Computed values

compound, symmetry, case, theory, closest separation of the N atom pair [angstrom]
Li3Ta3O8N, "P-1, no. 2", small pair separation, HSE, 1.581
Zr15C10N2O3, "P-1, no. 2", distant pair, r²SCAN, 5.477
Sr2In4O7N, "P1, no. 1", distant pair, r²SCAN, 3.911
In4Ga2B2As7N, P1, close pair, r²SCAN, 3.667
Pd9Te16N2, "P1, no. 1", pair arrangement: intermediate, r²SCAN, 4.033
Sc4Sn2S7N, "Fmm2, no. 42", small pair separation, GGA-PBEsol, 3.423
Sn4Si2Ge5N, "Cm, no. 8", small pair separation, r²SCAN, 3.158